compound; symmetry; theory; result
ordered Ta0.5Nb0.5Co2B2; Cmmm, orthorhombic; HSE; bulk modulus 317 GPa
ordered CdSnAsP0.5Sb0.5; C2, monoclinic; GGA-PBEsol; bulk modulus 53 GPa
Hf2V2CN2; Imm2, orthorhombic; GGA-PBEsol; "density of states within about 0.2 eV of the Fermi level 0.571 states/eV per atom; shear modulus (Hill average) 131.2 GPa; Young's modulus (Hill average) 332.3 GPa; Poisson's ratio (Hill average) 0.266; longitudinal speed of sound in a polycrystal 6.331 km/s; transverse speed of sound in a polycrystal 3.573 km/s"
NbMo2C2N; Amm2, orthorhombic; HSE; lowest optical phonon at the zone centre (negative if imaginary) 261.2 cm⁻¹
ordered ZnGe0.5Si0.5Sb2; I-4, tetragonal; GGA-PBEsol; "elastic constant C44 39.41 GPa; Poisson's ratio (Hill average) 0.264; longitudinal speed of sound in a polycrystal 4.194 km/s; transverse speed of sound in a polycrystal 2.374 km/s; elastic Debye temperature 260.3 K"
ordered Mg0.5Cd0.5O; I-42d, tetragonal; DSH; calculated smallest direct gap 3.608 eV
Hf2SiGe; Pmn21; HSE; formation energy -0.79 eV per atom
Na2TeI6; P-31m, trigonal; rVV10; "elastic constant C13 6.69 GPa; elastic constant C33 20.89 GPa; elastic constant C44 2.66 GPa; Poisson's ratio (Hill average) 0.329"